Computed values

gaseous FeH2(CO), name: carbonyldihydridoiron
functional: ωB97X-D3(BJ)
remark: a ground state's spin is unsure
stockholder (Hirshfeld) charge on Fe: 0.24 e
Hirshfeld charge per H atom: -0.19 e
Hirshfeld charge on the CO ligand: 0.14 e
Fe Hirshfeld spin population: 3.78
Hirshfeld spin density on each hydrogen atom: 0.06
Hirshfeld spin population of the CO ligand: 0.09

gaseous FeBr2(CO)2, name: dibromodicarbonyliron
functional: ωB97X-D3(BJ)
stockholder (Hirshfeld) charge on Fe: 0.23 e
Hirshfeld charge per Br atom: -0.26 e
Hirshfeld charge on each CO ligand: 0.15 e
Fe Hirshfeld spin population: 3.53
Hirshfeld spin density on each bromine atom: 0.20
Hirshfeld spin population ρs of each carbonyl: 0.04

gaseous FeI2⁻, quartet, anion of: iron diiodide
functional: ωB97X-D3(BJ)
stockholder (Hirshfeld) charge on Fe: -0.13 e
Hirshfeld charge per I atom: -0.44 e
Fe Hirshfeld spin population: 2.89
Hirshfeld spin density on each iodine atom: 0.06

gaseous Fe(C6H6)⁺, quartet, cation of: (benzene)iron
functional: ωB97X-D3(BJ)
remark: a structure keeps a stray imaginary mode
stockholder (Hirshfeld) charge on Fe: 0.46 e
Hirshfeld charge on the benzene ligand: 0.54 e
Fe Hirshfeld spin population: 2.92
Hirshfeld spin population on the benzene ligand: 0.09

gaseous Fe(acac)⁻, quintet, anion of: (acetylacetonato)iron
functional: ωB97X-D3(BJ)
stockholder (Hirshfeld) charge on Fe: -0.47 e
Hirshfeld charge on the 2,4-pentanedionato ligand: -0.54 e
Fe Hirshfeld spin population: 3.92
Hirshfeld spin population on the acetylacetonato ligand: 0.08

gaseous FeCl2(CO)⁺, sextet, cation of: carbonyldichloroiron
functional: ωB97X-D3(BJ)
stockholder (Hirshfeld) charge on Fe: 0.67 e
Hirshfeld charge per Cl atom: 0.01 e
Hirshfeld charge on the CO ligand: 0.31 e
Fe Hirshfeld spin population: 4.03
Hirshfeld spin density on each chlorine atom: 0.45
Hirshfeld spin population of the CO ligand: 0.08

gaseous FeBr2⁺, sextet, cation of: iron dibromide
functional: ωB97X-D3(BJ)
stockholder (Hirshfeld) charge on Fe: 0.74 e
Hirshfeld charge per Br atom: 0.13 e
Fe Hirshfeld spin population: 4.02
Hirshfeld spin density on each bromine atom: 0.49

gaseous Fe(OH)2, name: dihydroxoiron
functional: ωB97X-D3(BJ)
stockholder (Hirshfeld) charge on Fe: 0.55 e
Hirshfeld partial charge of each hydroxide ligand: -0.28 e
Fe Hirshfeld spin population: 3.70
sum of the O and H Hirshfeld spin populations in each hydroxo ligand: 0.15

gaseous FeI, name: iron monoiodide
functional: ωB97X-D3(BJ)
remark: a ground state's spin is unsure
stockholder (Hirshfeld) charge on Fe: 0.26 e
stockholder (Hirshfeld) charge on I: -0.26 e
Fe Hirshfeld spin population: 4.75
I Hirshfeld spin population: 0.25

gaseous FeCp(SiH3)(CO)2⁺, doublet, cation of: dicarbonyl(cyclopentadienyl)(silyl)iron
functional: ωB97X-D3(BJ)
stockholder (Hirshfeld) charge on Fe: 0.10 e
Hirshfeld charge on the Cp ligand: 0.44 e
Hirshfeld charge of the silyl group: 0.13 e
Hirshfeld charge on each CO ligand: 0.16 e
Fe Hirshfeld spin population: 0.96
Cp spin population (Hirshfeld): 0.01

gaseous FeO⁺, sextet, cation of: iron monoxide
functional: ωB97X-D3(BJ)
stockholder (Hirshfeld) charge on Fe: 1.14 e
stockholder (Hirshfeld) charge on O: -0.14 e
Fe Hirshfeld spin population: 3.90
O Hirshfeld spin population: 1.10

gaseous FeCpCl⁻, quartet, anion of: chloro(cyclopentadienyl)iron
functional: ωB97X-D3(BJ)
stockholder (Hirshfeld) charge on Fe: -0.01 e
Hirshfeld charge on the Cp ligand: -0.52 e
stockholder (Hirshfeld) charge on Cl: -0.47 e
Fe Hirshfeld spin population: 2.84
Cp spin population (Hirshfeld): 0.09
Cl Hirshfeld spin population: 0.07